{"formula": "cubic AlIr", "sg": "Pm-3m, no. 221", "case": "vanadium diffusion via vacancies, on Ir's site, paired with a vacancy of Ir", "xc": "r2SCAN meta-GGA", "remark": "this method missed its lab check; the ideal crystal is unstable in this method; an upper bound", "E_a for diffusion at constant c_v [eV]": 5.15}
{"formula": "Ta2Si", "sg": "I4/mcm", "case": "free-standing 0.39 nm thick (101) film, 6 atomic layers, both faces Ta-terminated and cut 0.34 Å above the next Si layer, 300 K, current along [010]", "xc": "PBEsol on rescaled r²SCAN geometries", "remark": "not checked against measurements", "ballistic conductance per unit width G/W [G₀/nm]": 3.65, "ballistic Landauer conductance per cross-sectional area G/A [×10¹⁵ S/m²]": 0.726, "ballistic conductance per area normalized to the bulk value": 1.84, "bulk-normalized conductivity (CRTA, same τ as bulk)": 1.91}